We ran r2SCAN+rVV10 on Cu2 Sb1 Se3 (space group No. 12) and found that its ε″ (interband, 3 eV) is 14 and its ε″ (interband, 5 eV) is 7.7.
When La2ZrPt4Ga3 intermetallic (space group No. 115) is calculated with DFT (r2SCAN), the ε″ (interband, 0.5 eV) is 54, the ε″ (interband, 0.75 eV) is 50, the ε″ (interband, 1 eV) is 32, the ε″ (interband, 1.25 eV) is 27, the ε″ (interband, 1.5 eV) is 22 and the ε″ (interband, 2 eV) is 14.
We ran DFT (r2SCAN) on SrMgZnGa2 intermetallic (space group No. 119) and found that its ε″ (interband, 3 eV) is 11 and its ε″ (interband, 5 eV) is 4.4.
We ran DFT (r2SCAN) on YNbAl4 intermetallic (space group No. 216) and found that its ε″ (interband, 3 eV) is 23 and its ε″ (interband, 5 eV) is 13.
When Hf3Nb3Sn2 intermetallic (space group No. 155) is calculated with DFT (r2SCAN), the ε″ (interband, 0.5 eV) is 93, the ε″ (interband, 0.75 eV) is 46, the ε″ (interband, 1 eV) is 31, the ε″ (interband, 1.25 eV) is 23, the ε″ (interband, 1.5 eV) is 25 and the ε″ (interband, 2 eV) is 22.
When Sr3Cu2Au4 intermetallic (space group No. 12) is calculated with DFT (r2SCAN), the ε″ (interband, 3 eV) is 6.9 and the ε″ (interband, 5 eV) is 4.0.
When Ge1 N1 V3 (space group No. 63) is calculated with DFT (r2SCAN), the ε″ (interband, 0.5 eV) is 71, the ε″ (interband, 0.75 eV) is 50, the ε″ (interband, 1 eV) is 40, the ε″ (interband, 1.25 eV) is 37, the ε″ (interband, 1.5 eV) is 32 and the ε″ (interband, 2 eV) is 24.
We ran DFT (r2SCAN) on YRhGe (yttrium rhodium germanide) (space group No. 63) and found that its ε″ (interband, 0.5 eV) is 25, its ε″ (interband, 0.75 eV) is 22, its ε″ (interband, 1 eV) is 25, its ε″ (interband, 1.25 eV) is 27, its ε″ (interband, 1.5 eV) is 25 and its ε″ (interband, 2 eV) is 26.
When HfNiSi2 (space group Immm) is calculated with DFT (r2SCAN), the ε″ (interband, 0.5 eV) is 72, the ε″ (interband, 0.75 eV) is 50, the ε″ (interband, 1 eV) is 38, the ε″ (interband, 1.25 eV) is 27, the ε″ (interband, 1.5 eV) is 23 and the ε″ (interband, 2 eV) is 19.
We ran DFT (r2SCAN) on Ti2Pd3Au4 (space group C2/m) and found that its ε″ (interband, 3 eV) is 27 and its ε″ (interband, 5 eV) is 5.9.
When BaCaMg2Ge2 (barium calcium magnesium germanide) (space group No. 164) is calculated with DFT (r2SCAN), the ε″ (interband, 0.5 eV) is 1.1, the ε″ (interband, 0.75 eV) is 2.0, the ε″ (interband, 1 eV) is 4.9, the ε″ (interband, 1.25 eV) is 6.9, the ε″ (interband, 1.5 eV) is 15 and the ε″ (interband, 2 eV) is 20.
We ran DFT (r2SCAN) on MgZrRhPd intermetallic (space group No. 216) and found that its ε″ (interband, 0.5 eV) is 113, its ε″ (interband, 0.75 eV) is 51, its ε″ (interband, 1 eV) is 14, its ε″ (interband, 1.25 eV) is 9.3, its ε″ (interband, 1.5 eV) is 12 and its ε″ (interband, 2 eV) is 10.
When Au1 Cl1 Te2 (space group No. 63) is calculated with r2SCAN+rVV10, the ε″ (interband, 3 eV) is 9.9 and the ε″ (interband, 5 eV) is 6.9.
We ran DFT (r2SCAN) on BaCaAl intermetallic (space group No. 107) and found that its ε″ (interband, 0.5 eV) is 54, its ε″ (interband, 0.75 eV) is 54, its ε″ (interband, 1 eV) is 42, its ε″ (interband, 1.25 eV) is 24, its ε″ (interband, 1.5 eV) is 17 and its ε″ (interband, 2 eV) is 9.8.
When Ba2Pt5Cu5 (space group Pmmm) is calculated with DFT (r2SCAN), the ε″ (interband, 3 eV) is 13 and the ε″ (interband, 5 eV) is 6.1.
We ran DFT (r2SCAN) on HfNbCu2Sn4 intermetallic (space group No. 99) and found that its ε″ (interband, 3 eV) is 19 and its ε″ (interband, 5 eV) is 13.
We ran DFT (r2SCAN) on Zr3SnC (zirconium tin carbide) (space group No. 63) and found that its ε″ (interband, 3 eV) is 13 and its ε″ (interband, 5 eV) is 9.2.
We ran DFT (r2SCAN) on LaMg11Zn (space group C2/m) and found that its ε″ (interband, 0.5 eV) is 89, its ε″ (interband, 0.75 eV) is 70, its ε″ (interband, 1 eV) is 58, its ε″ (interband, 1.25 eV) is 57, its ε″ (interband, 1.5 eV) is 42 and its ε″ (interband, 2 eV) is 19.
We ran DFT (r2SCAN) on Hf2Rh3Ga intermetallic (space group No. 164) and found that its ε″ (interband, 0.5 eV) is 57, its ε″ (interband, 0.75 eV) is 31, its ε″ (interband, 1 eV) is 21, its ε″ (interband, 1.25 eV) is 13, its ε″ (interband, 1.5 eV) is 12 and its ε″ (interband, 2 eV) is 9.9.
We ran DFT (r2SCAN) on Hf2PbC (space group P63/mmc) and found that its ε″ (interband, 3 eV) is 13 and its ε″ (interband, 5 eV) is 11.
When Li3Rh2Al4 intermetallic (space group No. 164) is calculated with DFT (r2SCAN), the ε″ (interband, 3 eV) is 4.8 and the ε″ (interband, 5 eV) is 6.9.
We ran DFT (r2SCAN) on SrLaPdGe2 (strontium lanthanum palladium germanide) (space group No. 12) and found that its ε″ (interband, 3 eV) is 9.5 and its ε″ (interband, 5 eV) is 7.4.
We ran DFT (r2SCAN) on CaCuAs2 (calcium copper arsenide) (space group No. 62) and found that its ε″ (interband, 0.5 eV) is 38, its ε″ (interband, 0.75 eV) is 26, its ε″ (interband, 1 eV) is 16, its ε″ (interband, 1.25 eV) is 10, its ε″ (interband, 1.5 eV) is 8.5 and its ε″ (interband, 2 eV) is 6.1.
When Pd5SnSi (palladium tin silicide) (space group No. 123) is calculated with DFT (r2SCAN), the ε″ (interband, 0.5 eV) is 19, the ε″ (interband, 0.75 eV) is 70, the ε″ (interband, 1 eV) is 83, the ε″ (interband, 1.25 eV) is 45, the ε″ (interband, 1.5 eV) is 34 and the ε″ (interband, 2 eV) is 20.
We ran DFT (r2SCAN) on Pd5AlSi (palladium aluminum silicide) (space group No. 123) and found that its ε″ (interband, 3 eV) is 10 and its ε″ (interband, 5 eV) is 4.8.
When CaIrCu intermetallic (space group No. 74) is calculated with DFT (r2SCAN), the ε″ (interband, 3 eV) is 11 and the ε″ (interband, 5 eV) is 5.7.
When YCu2Au4Al intermetallic (space group No. 166) is calculated with DFT (r2SCAN), the ε″ (interband, 3 eV) is 9.9 and the ε″ (interband, 5 eV) is 5.2.
When Zr2Ag2Zn15 intermetallic (space group No. 166) is calculated with DFT (r2SCAN), the ε″ (interband, 3 eV) is 24 and the ε″ (interband, 5 eV) is 7.0.
We ran DFT (r2SCAN) on MgRuSb (magnesium ruthenium antimonide) (space group No. 129) and found that its ε″ (interband, 0.5 eV) is 4.7, its ε″ (interband, 0.75 eV) is 2.9, its ε″ (interband, 1 eV) is 6.1, its ε″ (interband, 1.25 eV) is 17, its ε″ (interband, 1.5 eV) is 14 and its ε″ (interband, 2 eV) is 13.
We ran DFT (r2SCAN) on H1 La1 Pd1 Sb1 (space group No. 156) and found that its ε″ (interband, 0.5 eV) is 13, its ε″ (interband, 0.75 eV) is 20, its ε″ (interband, 1 eV) is 21, its ε″ (interband, 1.25 eV) is 19, its ε″ (interband, 1.5 eV) is 12 and its ε″ (interband, 2 eV) is 7.0.
We ran DFT (r2SCAN) on Sc4RhZn2Ga intermetallic (space group No. 166) and found that its ε″ (interband, 0.5 eV) is 62, its ε″ (interband, 0.75 eV) is 46, its ε″ (interband, 1 eV) is 23, its ε″ (interband, 1.25 eV) is 19, its ε″ (interband, 1.5 eV) is 17 and its ε″ (interband, 2 eV) is 14.
When Ni2Sb3As (space group Pm) is calculated with DFT (r2SCAN), the ε″ (interband, 0.5 eV) is 36, the ε″ (interband, 0.75 eV) is 26, the ε″ (interband, 1 eV) is 24, the ε″ (interband, 1.25 eV) is 24, the ε″ (interband, 1.5 eV) is 29 and the ε″ (interband, 2 eV) is 35.